Calculated properties

Crystal & Symmetry & Case & Theory & Electron work function [eV] \\
\hline
La2PdAs & Cmcm & (001) surface, 8.7 Å film & HSE & 2.90 \\
(110)-oriented monoclinic Ga7Zr3 surface & C2/m, No. 12 & 7.7 Å thick layer & GGA-PBEsol & 4.06 \\